DFT results

r2SCAN meta-GGA predicts that Ce$_2$NiRh$_3$(10-14) surface (space group R-3m, No. 166) has a WF of 3.10 eV.

r2SCAN meta-GGA gives Nd$_{63}$Sr (space group Fm-3m, No. 225) a mass density of 6.67 g/cm³, an energy relative to competing phases of 20 meV per atom and an electronic density of states at the Fermi level N(E$_F$) of 1.33 per eV per atom.

r2SCAN meta-GGA gives Li$_{24}$Nb$_7$O$_{32}$W (space group Cm, No. 8) (remark: the magnetic order is undecided) a maximum local moment m$_{max}$ of 0.33 Bohr magnetons, a magnetic polarization J of 0.02 T and a ferromagnetic stabilization energy relative to the lowest competing magnetic order of 0.0 meV per magnetic atom.

r²SCAN+rVV10 gives GaNbZr (space group P6$_3$/mmc, No. 194) a mass density of 7.74 g/cm³, an energy relative to competing phases of 57 meV per atom, a cohesive energy per atom of 5.72 eV per atom and an electronic density of states at the Fermi level N(E$_F$) of 0.42 per eV per atom.